First-principles data

HSE06 hybrid DFT gives the vacancy–F complex (V_O–F_O) in sapphire (aluminum oxide) (charge 0, spin 1/2, about C1 symmetry, nucleus: O with 4 Al at 1.84 to 1.98 Å, 3.79 Å from the atom with the most spin) an isotropic ¹⁷O hyperfine coupling a of -31.6 MHz, an axial ¹⁷O hyperfine coupling b (A∥ = a + 2b) of -2.76 MHz, a quadrupole coupling eQVzz/h of ¹⁷O of 2.44 MHz, a field-gradient asymmetry η of 0.51, a net spin on the atom (in its Voronoi cell) of 0.021 electrons and a net s spin on the atom (in its PAW sphere) of 0.003 electrons.
r2SCAN on HSE06 geometries predicts that B on Si's site next to C on O's site in α-quartz SiO2 in P3221 (charge 0, spin 1/2, about C1 symmetry, nucleus: O with 1 C at 1.38 Å and 1 Si at 1.63 Å, 1.38 Å from the atom with the most spin) (remark: in a test radical the isotropic part was over 25% off the all-electron value) has an isotropic ¹⁷O hyperfine coupling a of -29.6 MHz and an axial ¹⁷O hyperfine coupling b (A∥ = a + 2b) of -20.9 MHz.
HSE06 hybrid DFT gives the H–Mg complex (H_i–Mg_Hf) in monoclinic hafnia in P21/c (charge 0, spin 1/2, about C1 symmetry, nucleus: O with 1 Mg at 2.13 Å and 3 Hf at 2.14 to 2.22 Å, 2.6 Å from the atom with the most spin) (remark: this charge is never the stable one) an isotropic ¹⁷O hyperfine coupling a of -4.79 MHz, an axial ¹⁷O hyperfine coupling b (A∥ = a + 2b) of -5.00 MHz, a quadrupole coupling eQVzz/h of ¹⁷O of 0.79 MHz, a field-gradient asymmetry η of 0.78, a net spin on the atom (in its Voronoi cell) of 0.027 electrons and a net s spin on the atom (in its PAW sphere) of 0.001 electrons.